According to OFR2, Co2PtPdSi2 (P4mm) (remark: doubtful: it includes the strain energy of another functional's geometry) has a formation energy of -0.52 eV/atom. At the LDA level, Ni2ZnSn3Pb (Cm) (remark: doubtful: it includes the strain energy of another functional's geometry) shows a formation energy of -0.04 eV/atom. At the r2SCAN+SOC level, Ca<sub>8</sub>Y (I4/mmm) (remark: doubtful: it includes the strain energy of another functional's geometry) shows a formation energy of 0.05 eV/atom. According to HSE06, Fe4CoNi11 (P4/mmm) (remark: doubtful: it includes the strain energy of another functional's geometry) has a formation energy of -0.22 eV/atom. According to PET-MAD-S 1.6 (machine-learned potential), Cs<sub>2</sub>RbKCd<sub>4</sub>Sb<sub>4</sub> (C2/m) has a formation energy of -0.54 eV/atom. At the HSE06+D3(BJ) level, NbSn<sub>3</sub>S<sub>8</sub> (P2/m) (remark: doubtful: it includes the strain energy of another functional's geometry) shows a formation energy of -0.70 eV/atom. According to BEEF-vdW, Ni<sub>2</sub>InSn<sub>3</sub> (P4<sub>2</sub>/mcm) (remark: doubtful: it includes the strain energy of another functional's geometry) has a formation energy of -0.13 eV/atom. According to HSE06, Hf<sub>2</sub>Rh<sub>6</sub>C (Fm-3m) (remark: doubtful: it includes the strain energy of another functional's geometry) has a formation energy of -0.92 eV/atom. At the GAM level, Ni<sub>5</sub>AsTeSe (Cmcm) (remark: doubtful: it includes the strain energy of another functional's geometry) shows a formation energy of -0.17 eV/atom. At the GGA-PBEsol level, Mg<sub>2</sub>Al<sub>3</sub>GaO<sub>8</sub> (R-3m) shows a formation energy of -2.88 eV/atom. At the SG4 level, WRh<sub>2</sub> (I4<sub>1</sub>/amd) (remark: doubtful: it includes the strain energy of another functional's geometry) shows a formation energy of -0.19 eV/atom. At the HSE06 level, Ta<sub>2</sub>Nb<sub>2</sub>Cr<sub>3</sub> (P3m1) shows a formation energy of 0.46 eV/atom. At the GGA-PBEsol level, Ba<sub>2</sub>Zn<sub>2</sub>Se<sub>3</sub>S (Pm) shows a formation energy of -1.30 eV/atom. At the HSE06 level, Ag<sub>4</sub>Cu (P4/mmm) (remark: doubtful: it includes the strain energy of another functional's geometry) shows a formation energy of 0.04 eV/atom. According to r²SCAN, Cs<sub>2</sub>PbSbH (P2<sub>1</sub>/m) has a formation energy of -0.43 eV/atom. At the PET-MAD-S 1.6 (machine-learned potential) level, TiNb<sub>2</sub>Mo<sub>3</sub> (P4/mmm) shows a formation energy of -0.09 eV/atom. According to GGA-PBEsol, KLiS (P6<sub>3</sub>/mmc) has a formation energy of -1.20 eV/atom. At the LDA level, Zr<sub>4</sub>AsSe<sub>5</sub> (C2/m) (remark: doubtful: it includes the strain energy of another functional's geometry) shows a formation energy of -1.36 eV/atom. At the GGA-PBEsol level, PtNi<sub>3</sub> (I4/mmm) shows a formation energy of -0.07 eV/atom. According to GGA-PBEsol, Mg<sub>5</sub>Zn (P-6m2) has a formation energy of 0.01 eV/atom. According to r2SCAN+D3(BJ), Hf<sub>2</sub>S<sub>2</sub>SeTe (Pm) has a formation energy of -1.57 eV/atom. At the GGA-PBEsol level, La<sub>5</sub>As<sub>4</sub>Sb (C2/m) shows a formation energy of -1.47 eV/atom. At the r²SCAN level, Cr2C (I4/mcm) shows a formation energy of 0.22 eV/atom. At the PET-OMat-S (machine-learned potential) level, La<sub>2</sub>Y<sub>6</sub>Ge<sub>3</sub>Se<sub>5</sub> (R-3m) shows a formation energy of -1.53 eV/atom. According to HSE06, SrMg<sub>4</sub> (I4/m) (remark: doubtful: it includes the strain energy of another functional's geometry) has a formation energy of 0.00 eV/atom. According to r²SCAN, Hg5S3Se2 (C2) (remark: doubtful: it includes the strain energy of another functional's geometry) has a formation energy of -0.21 eV/atom. According to HSE06, La<sub>4</sub>NiPd<sub>3</sub>Zn<sub>2</sub> (Cm) has a formation energy of -0.71 eV/atom. At the GGA-PBEsol level, RuCo2Rh6 (Immm) shows a formation energy of 0.07 eV/atom. According to HSE06, TiNbMnRu (F-43m) (remark: doubtful: it includes the strain energy of another functional's geometry) has a formation energy of -0.18 eV/atom. According to r²SCAN, Y<sub>6</sub>Mg<sub>3</sub>ZnGa<sub>2</sub> (Cm) has a formation energy of -0.37 eV/atom. At the GGA-PBEsol level, Cs2KRhCl6 (Fm-3m) shows a formation energy of -1.55 eV/atom. According to GAM, MgTaIrZn (F-43m) (remark: doubtful: it includes the strain energy of another functional's geometry) has a formation energy of -0.12 eV/atom.